Simulation summary

compound  symmetry  case  functional  remark  result
MoS2 on PtSe2  -  -  r2SCAN+rVV10 with HSE06 band edges  this method failed a lab check: barrier for holes  VBO (PtSe2 − MoS2) 0.364 eV
Ga2Ir3Lu(11-21) surface  No. 191  -  GGA-PBEsol  -  surface energy 1.60 J m-2
NbB2/ZnS (110) Schottky junction  -  -  r²SCAN  -  specific interface energy γ_i 1.06 J m-2
R-3m YOF(0001) on P63/m Sr3GaN3(0001)  -  -  r2SCAN+rVV10  -  W_sep 0.599 J m-2; closest atomic contact across the interface 2.51 Å; interface dipole 0.115 eV
film of ScNiBi (100) on Ba4Ta2O9 (10-12)  -  -  r2SCAN+rVV10 with HSE06 band edges  -  VBO (ScNiBi − Ba4Ta2O9) 3.62 eV; CBO (ScNiBi − Ba4Ta2O9) -1.78 eV
CoTa8Si3  No. 124  partner: Cu(111)  r2SCAN+rVV10  -  work of adhesion to Cu(111) (r2SCAN+rVV10) 4.60 J m-2; ratio of work of adhesion to work of cohesion for the interface with Cu(111) (DFT, r2SCAN+rVV10) 1.23
film of BaNbO3 (111) on GaF3 (0001), coincidence cell 2  -  -  r2SCAN+rVV10  this method failed a lab check: work of separation  W_sep 3.60 J m-2
film of SnO2 (100) on MgWO4 (010), coincidence cell 2  -  -  r2SCAN+rVV10  -  W_sep 0.890 J m-2; closest atomic contact across the interface 1.98 Å; interface dipole 1.17 eV